DFT results

Formula; Case; Method; Remark; Activation barrier from the separately adsorbed reactants [eV]
elementary step acac* + NH3* -> Hacac* + NH2* on the Mo(111) surface; Hacac: acetylacetone (enol), acac: acetylacetonate; r2SCAN+rVV10//rev-vdW-DF2; the same calculation in rev-vdW-DF2 missed its lab check; 1.13
step from cyclo[C(CH(CH2)2)CCHC(CH3)(O)CCH]* and O* (initial state) to cyclo[C(CH(CH)(CH2))CCHC(CH3)(O)CCH]* and OH* (final state) on the Ru(10-15) facet; -; optB88-vdW//rev-vdW-DF2; the same calculation in rev-vdW-DF2 missed its lab check; 1.53